First-principles data

Pt$_{4}$Fe$_{3}$Ti$_{2}$ (space group C2/m) by HSE → density of states within about 0.2 eV of the Fermi energy 0.322 states/eV per atom, near-E$_{F}$ spin polarization -1.87 %, largest local magnetic moment (spin contribution) 3.379 Bohr magnetons
InAgLaSr, film with its surfaces parallel to the (110) planes, roughly 8 Å in thickness, outermost In sites occupied by Al by HSE → density of states within about 0.2 eV of the Fermi energy 0.615 states/eV per atom